Task: estimate the r2SCAN+rVV10 result for TaC2H6SeCl5 (space group Cmc21).
Answer: electric field gradient (EFG) V_zz at selenium nuclei -38.6 ×10²¹ V/m² and Se quadrupolar asymmetry parameter η_Q 0.58

Q: What does r2SCAN shifted to the HSE06 gap give for the Cr-Al compound CrAl (space group Fd-3m)?
A: The direct optical absorption coefficient α at λ = 589 nm is 80 per μm and the ideal PCE at 0.5 μm absorber thickness (direct transitions only) is 0.2 %.

Q: What does r²SCAN give for the Ba-Pd-Zn-In compound BaPdZnIn2 (space group P4/nmm)?
A: The volume-normalized absorption cross section of a small nanosphere in water (400–700 nm) is 29 μm²/μm³ and the volume-normalized absorption cross section of a small nanosphere in water (700–1350 nm) is 4.4 μm²/μm³.

Task: estimate the r²SCAN result for TiRhPtZn (space group F-43m).
Answer: volume-normalized absorption cross section of a small nanosphere in water (400–700 nm) 9.3 μm²/μm³ and volume-normalized absorption cross section of a small nanosphere in water (700–1350 nm) 6.2 μm²/μm³